Computed values

Crystal & Symmetry & System & Functional & Work function [eV] \\
\hline
tetragonal Sc4 Zr5 & No. 139 & (110) face, 20.2 Å thick & DFT (LDA) & 2.65 \\
trigonal Co2 La6 Pd1 & No. 162 & (11-20) face, 3.5 Å thick & DFT-HSE06 & 2.75 \\
rhombohedral Ni3 Pd2 & No. 166 & (10-11) face, 9.0 Å thick & r2SCAN+rVV10 & 4.73 \\
orthorhombic Hf1 Mo6 Ta5 & No. 71 & (001) face, 6.8 Å thick & HSEsol & 4.92 \\
Ti3Sn & Cmcm & (010) surface, 5.2 Å film & DFT-HSE06 & 4.30 \\
monoclinic Ru1 Si1 Ta1 & No. 11 & (010) face, 5.6 Å thick & r2SCAN+SOC & 4.61 \\
Ru4Rh3 & P63/m & (0001) surface, 8.5 Å film & DFT-PBEsol & 5.25 \\
orthorhombic Co1 Ga2 Zr1 & No. 63 & (001) face, 9.5 Å thick & r2SCAN+rVV10 & 4.36 \\